Task: estimate the r2SCAN meta-GGA result for FeCoNi4S8 (F-43m).
Answer: reflectance (450 nm) 43 %, reflectance (550 nm) 48 %, reflectance (633 nm) 49 % and reflectance (650 nm) 48 %

Task: estimate the r2SCAN meta-GGA result for Ra2CuScO4 (P4/mmm).
Answer: hole mass (in the ab plane) 3.6 m_e and hole mass (along c) 4.8 m_e

Q: What does r²SCAN shifted to the HSE06 gap give for WCaSrBaO6 (F-43m)?
A: The refractive index at long wavelengths is 2.03, the electronic permittivity is 4.11, the refractive index at 589 nm is 2.08, the Abbe number is 27, the onset of direct absorption at 1 per μm is 4.68 eV and the calculated onset above band gap is 0.41 eV.

Q: What does r2SCAN meta-GGA give for Sm2Mo4O15 (P-1)?
A: The bulk over shear modulus is 1.90, the longitudinal sound speed is 4.73 km/s, the transverse sound speed is 2.63 km/s, the mean sound speed is 2.93 km/s, the Debye temperature is 350 K and the minimum lattice thermal conductivity is 0.90 W/(m K).

Q: What does r²SCAN+U give for NpMg3Cs2F12 (R-3m)?
A: The electrons per atom (filled shells, F 2p) is 5.7 and the band centre from the valence band top (filled shells, F 2p) is -2.84 eV.

Task: estimate the r²SCAN+U shifted to the HSE06 gap result for Mn5(HAsO4)2(AsO4)2·10H2O (P-1).
Answer: refractive index at 589 nm (at 34° from c) 1.64, refractive index at 589 nm (at 39° from b) 1.65 and refractive index at 589 nm (at 7° from a) 1.68

Task: estimate the r²SCAN+rVV10 result for Sr2GeSe4 (P21).
Answer: electron density of states mass 1.6 m_e, effective density of conduction states at 300 K 5e+19 per cm³, distance to the next conduction band 0.02 eV, hole mass 0.86 m_e, hole density of states mass 1.5 m_e and effective density of valence states at 300 K 4.7e+19 per cm³

Q: What does r2SCAN meta-GGA give for In5Pt2Y (Immm)?
A: The electrons per atom (filled shells, In 5p) is 2.1 and the band centre from the Fermi level (filled shells, In 5p) is -3.83 eV.

Q: What does r2SCAN meta-GGA give for Ta7P16O56 (P-1)?
A: The electrons per atom (filled shells, Ta 5d) is 2.2, the band centre from the Fermi level (filled shells, Ta 5d) is -7.41 eV, the electrons per atom (filled shells, P 3p) is 0.9, the band centre from the Fermi level (filled shells, P 3p) is -8.94 eV, the electrons per atom (filled shells, O 2p) is 4.7 and the band centre from the Fermi level (filled shells, O 2p) is -6.82 eV.

Task: estimate the r2SCAN meta-GGA result for Li4HoTm3S8 (R-3m).
Answer: formation energy -2.1 eV per atom

Task: estimate the r²SCAN+rVV10 result for SbTe3 (Pmmm).
Answer: reflectance (450 nm) 89 %, reflectance (550 nm) 90 %, reflectance (633 nm) 89 % and reflectance (650 nm) 89 %

Task: estimate the r2SCAN meta-GGA result for BiCdO3 (R3).
Answer: electrons per atom (filled shells, O 2p) 5.1 and band centre from the valence band top (filled shells, O 2p) -2.76 eV

Q: What does r2SCAN meta-GGA give for MgIrPdSn (F-43m)?
A: The plasma frequency is 6.45 eV, the rms Fermi velocity is 7.50 ×10⁵ m/s and the resistivity times mean free path is 9.59 ×10⁻¹⁶ Ω m².

Q: What does r2SCAN meta-GGA give for AlTi6Ge3 (Cmcm)?
A: The electrons per atom (filled shells, Ge 4p) is 3.1 and the band centre from the Fermi level (filled shells, Ge 4p) is -3.28 eV.

Task: estimate the r²SCAN + SOC result for Rh12NiMn3 (P4/mmm).
Answer: orbital moments (spins along c, Ni) 0.044 μB and orbital moments (spins along a, Ni) 0.043 μB

Q: What does r2SCAN meta-GGA give for Ir2CoFeTa2Mg2 (P-4m2)?
A: The states at Fermi level with spin-orbit coupling is 0.41 per eV per atom and the cohesive energy with spin-orbit coupling is 5.44 eV/atom.

Q: What does r2SCAN meta-GGA give for potassium hexaboride (Pm-3m)?
A: The wavelength (dip in reflectance) is 550 nm and the reflectance (dip in reflectance) is 0.0 %.

Q: What does r2SCAN meta-GGA give for RhCuO2 (P63/mmc)?
A: The field gradient Vzz (Cu) is -7.90 ×10²¹ V/m², the field gradient's asymmetry (Cu) is 0.00, the quadrupole coupling size (Cu) is 42.0 MHz, the highest NQR line (Cu) is 21.0 MHz, the field gradient Vzz (Rh) is 0.59 ×10²¹ V/m² and the field gradient's asymmetry (Rh) is 0.00.

Q: What does r2SCAN meta-GGA give for LaAuIn (Pnma)?
A: The mean Bader basin volume (La) is 23.5 Å³, the mean Bader basin volume (Au) is 29.6 Å³ and the mean Bader basin volume (In) is 23.9 Å³.

Task: estimate the r²SCAN+U result for Os3Eu2B5 (C2).
Answer: mean spins with what they induce (Eu) 7.07 μB

Task: estimate the r²SCAN+rVV10 result for C14H30N4O10 (P-1).
Answer: elastic constant (C44) 7.6 GPa, elastic constant (C55) 11.7 GPa, elastic constant (C66) 10.8 GPa, elastic constant (C14) 0.5 GPa, elastic constant (C15) 3.7 GPa and elastic constant (C16) 7.1 GPa

Q: What does r²SCAN+U+rVV10 give for RbInVBr6 (P-31c)?
A: The formation energy is -1.3 eV per atom.

Q: What does r2SCAN meta-GGA give for AlV3 (P21/m)?
A: The field gradient Vzz (Al) is -1.34 ×10²¹ V/m², the field gradient's asymmetry (Al) is 0.13, the quadrupole coupling size (Al) is 4.76 MHz and the highest NQR line (Al) is 1.42 MHz.

Task: estimate the r2SCAN meta-GGA result for Pd16Se7 (I-43m).
Answer: states at the Fermi level per eV per atom of its element (Pd 4d) 0.59 and states at the Fermi level per eV per atom of its element (Se 4p) 0.69